DFT results

intermetallic ZrCdAg2 (space group I-4m2) by HSE06 hybrid DFT -> DOS within ~0.2 eV of EF 0.324 states/eV per atom, mean Fermi velocity ⟨vF⟩ 5.973 10⁵ m/s
Ca2La4Sn2ON (space group I4/mmm) by WC -> DOS within ~0.2 eV of EF 0.630 states/eV per atom
intermetallic Mo6PtCu (space group Pm-3) by DFT (PBEsol) -> DOS within ~0.2 eV of EF 0.845 states/eV per atom, modulus of rigidity (Hill average) 112.3 GPa, Young's modulus E in the Hill approximation 296.3 GPa, C11 507.6 GPa, C12 156.5 GPa, C44 82.58 GPa
HfTa3Si2 (space group Fmm2) by HSE06 hybrid DFT -> DOS within ~0.2 eV of EF 0.436 states/eV per atom
indium tin antimonide (InSnSb) (space group P63mc), [0001] axis strained uniaxially by -1.2% by DFT-LDA (remark: doubtful) -> DOS within ~0.2 eV of EF 0.403 states/eV per atom
titanium rhodium germanide (TiRh2Ge2) (space group I4/mmm) by DFT-LDA -> DOS within ~0.2 eV of EF 0.599 states/eV per atom
intermetallic InZn2 (space group C2/m) by r2SCAN meta-GGA -> DOS within ~0.2 eV of EF 0.274 states/eV per atom
copper hafnium nitride (CuHfN2) (space group P3m1) by LDA+SOC -> DOS within ~0.2 eV of EF 0.890 states/eV per atom
intermetallic Ir3InAl2 (space group P4/mmm), constrained to the Ni3InAl2 lattice by LDA (VWN) -> DOS within ~0.2 eV of EF 0.240 states/eV per atom
LaAl (space group P63/mmc), on the lattice of SrAl by HSE06 hybrid DFT -> DOS within ~0.2 eV of EF 1.295 states/eV per atom
CaF2-type cobalt disilicide, [111] axis strained uniaxially by -1% by LAK -> DOS within ~0.2 eV of EF 0.328 states/eV per atom, mean Fermi velocity ⟨vF⟩ 7.712 10⁵ m/s, E(ε) − E(0) 1.061 meV atom⁻¹, uniaxial stress (+ tensile, − compressive) -2.620 GPa
potassium sodium calcium fluoride (K2NaCaF6) (space group Fm-3m), pressure: 6 GPa by r2SCAN+D3(BJ) -> DOS within ~0.2 eV of EF 1.783 states/eV per atom
Ta2InC (space group R3m) by r2SCAN+rVV10 -> DOS within ~0.2 eV of EF 0.377 states/eV per atom, mean Fermi velocity ⟨vF⟩ 5.265 10⁵ m/s
Heusler ScPd2Sn (space group Fm-3m), [001] axis strained uniaxially by +1% by DFT (PBEsol) -> DOS within ~0.2 eV of EF 0.480 states/eV per atom, mean Fermi velocity ⟨vF⟩ 4.933 10⁵ m/s, Drude plasma energy ħω_p averaged over directions 4.359 eV, ωp (basal plane) 4.315 eV, c-axis unscreened plasma energy 4.444 eV, direction-averaged ρλ 14.15 10⁻¹⁶ Ω m²
SiZrCN (space group R3m) by HSE06 hybrid DFT -> DOS within ~0.2 eV of EF 0.211 states/eV per atom, mean Fermi velocity ⟨vF⟩ 7.543 10⁵ m/s
intermetallic CoNiCuSn2 (space group P3m1), biaxial ε∥ = -1%, (11-20) plane by HISS -> DOS within ~0.2 eV of EF 0.341 states/eV per atom, E(ε) − E(0) 2.393 meV atom⁻¹, mean in-plane normal stress in the tension-positive convention -2.586 GPa